Calculated properties

Compound & Space group & Method & Incompressibility [GPa] \\
\hline
LuScGa$_2$O$_6$ & P$\bar{3}$m1 & DFT-PBEsol & 192 \\
YInAl$_{10}$N$_{12}$ & P$\bar{1}$ & PET-OMat-S (machine-learned potential) & 222 \\
AuCuSn$_2$ & Imm2 & PET-MAD-S 1.6 (machine-learned potential) & 82 \\
K$_4$NaAgCl$_6$ & Cmmm & PET-OMat-S (machine-learned potential) & 18 \\
Sc$_3$Ta$_3$Ga$_2$N$_2$ & Amm2 & PET-OMAD-S (machine-learned potential) & 144 \\
ordered Ba$_2$ZnAs$_{0.5}$P$_{0.5}$Bi & Cm & PET-OMat-S (machine-learned potential) & 30 \\
ordered Sc$_{0.5}$Al$_{0.25}$Ga$_{0.25}$N & Cm & PET-MAD-S 1.6 (machine-learned potential) & 210 \\
Cd$_4$SO$_3$ & P$\bar{4}$3m & SevenNet-l3i5 (machine-learned potential) & 78 \\